At the hybrid DFT (HSE06) level, an N vacancy with added F near the SiO2/GaN(1-100) interface (0.5 Å into the GaN from interface 1) (remark: one site in one model; the defect moves or rebonds away from this site; includes a wider rearrangement of the stack; not checked against measurements) shows a defect passivation energy with a reservoir of F2 molecules and a mid-gap Fermi level in GaN (negative for an exothermic reaction) of -3.17 eV and a passivation ΔE (exothermic negative) for reaction with HF giving off 1/2 H2, Fermi level at gap center of GaN of -0.26 eV.